Calculated properties

Within DFT (LDA), Al3TlP4 (space group P3m1, No. 156) is found to have an electron effective mass of 0.38 m₀.
Sn2In2CdMg3Sr2 (space group C2, No. 5) was studied in DFT-PBEsol, where its mass density equals 5.079 g/cc, its mean nearest-neighbor separation equals 2.983 Å, its lattice constant a equals 6.573 Å, its cell length b equals 12.54 Å, its c-axis lattice parameter equals 6.566 Å and its ∠(a, c) of the conventional cell equals 90.03 °.
Within PET-OMat-S (machine-learned potential), ZnBeSeTe (space group P3m1, No. 156) is found to have a frequency of the lowest Γ-point optical mode (negative values denote imaginary frequencies) of 58.11 cm⁻¹, a Tr(κ_L)/3 at 300 K of 16.83 W/m-K, a κ_L (⊥ c, 300 K) of 18.34 W/m-K, a lattice thermal conductivity κ_L along c at 300 K of 13.83 W/m-K and an isotropic average of the lattice thermal conductivity tensor at 300 K in the absence of isotopic disorder of 18.13 W/m-K.
Within DFT-HSE06, ZnCa3O4 (space group Cmmm, No. 65) (-2.4% [001] uniaxial strain) is found to have a theoretical E_g (direct) of 4.688 eV.
Within MACE-MPA-0+D3(BJ) (machine-learned potential), Cs3RbAs4H4 (space group P1) (at 3 GPa) is found to have a frequency of the lowest Γ-point optical mode (negative values denote imaginary frequencies) of 42.75 cm⁻¹.
MoMn5 (space group C2/m, No. 12) was studied in r²SCAN+rVV10 (remark: doubtful), where its electronic DOS in a window of about ±0.2 eV centered on the Fermi energy equals 0.859 states/eV per atom, its spin polarization P close to the Fermi level equals -36.66 % and its largest atomic spin magnetic moment equals 3.539 Bohr magnetons.
MgAu2ZnAl (space group P3m1) was studied in DFT-PBEsol, where its enthalpy of formation equals -0.41 eV/atom.
Within DFT-r2SCAN, Pt4Al3GaGe4 (space group P-43m) is found to have a mass density of 9.697 g/cc, a mean nearest-neighbor separation of 2.560 Å, a lattice constant a of 5.936 Å, a mean interatomic distance between aluminum and its 4 nearest neighbouring atoms of 2.560 Å and a mean interatomic distance between gallium and its 4 nearest neighbouring atoms of 2.601 Å.
Bi2AlGa (space group I-42d, No. 122) was studied in DFT-r2SCAN (remark: doubtful; metallic, and in good metals electrons carry most of the heat; the lattice part leaves out scattering by electrons, so may be too high), where its lattice thermal conductivity κ_L along c at 300 K equals 19.67 W/m-K.
VMgO3 (space group Cmcm, No. 63) was studied in DFT-PBEsol, where its θ_D from elastic constants equals 477.9 K.
ZnIrBa2N (space group P4/mmm, No. 123) (+1% [110] uniaxial strain) was studied in rev-vdW-DF2, where its atomic volume equals 25.8 Å^3/atom.
Within DFT-HSE06, RhMnHf2 (space group P4/mmm, No. 123) (-1.6% [110] uniaxial strain) is found to have an atomic volume of 16.2 Å^3/atom.
Pt2PdSrO6 (space group Cmmm, No. 65) (biaxially strained by +1.5% in the (100) plane) was studied in DFT-HSE06, where its theoretical energy band gap equals 1.39 eV.
Within DFT-PBEsol, Al4NP2Sb (space group P3m1, No. 156) (at the lattice parameters of Ga4NP2Sb) is found to have an electronic DOS in a window of about ±0.2 eV centered on the Fermi energy of 0.123 states/eV per atom.
MnP-type NiSi (space group Pnma, No. 62) was studied in DFT-r2SCAN, where its electron-phonon resistivity at 300 K equals 9.0 μΩ cm. When it is measured, the resistivity is 10.5 μΩ cm (298 K).
Within r²SCAN+D3(BJ), solid hydrogen peroxide (HO) (at p = 2 GPa) (remark: without LO-TO splitting) is found to have an ω_max(Γ) of 3315 cm⁻¹.
GeTe3 (space group P4/mmm) was studied in DFT-PBEsol, where its enthalpy of formation equals 0.02 eV/atom.
Within DFT-HSE06, Nb2Ca3O8 (space group R-3m, No. 166) is found to have an atomic volume of 14.5 Å^3/atom.
Within DFT-HSE06, Al4Co (space group I4/mmm, No. 139) (+1.12% [110]/[001] shear strain) is found to have an electronic DOS in a window of about ±0.2 eV centered on the Fermi energy of 0.315 states/eV per atom.
Within WC, HgLi2Br2I2 (space group P1, No. 1) is found to have a theoretical E_g (direct) of 2.221 eV.
CuNb2Zr2 (space group I4/mmm, No. 139) was studied in SCAN, where its atomic volume equals 18.5 Å^3/atom.
Within DFT-HSE06, Ta3As (space group Pm-3n, No. 223) is found to have an incompressibility of 204 GPa.
Within DFT-r2SCAN, Hf2NbAl (space group P4/mmm) is found to have a theoretical energy band gap of 0.00 eV.
Within DFT-PBEsol, SnGe (space group C2/m, No. 12) (at p = 2 GPa) is found to have a frequency of the lowest Γ-point optical mode (negative values denote imaginary frequencies) of 36.92 cm⁻¹.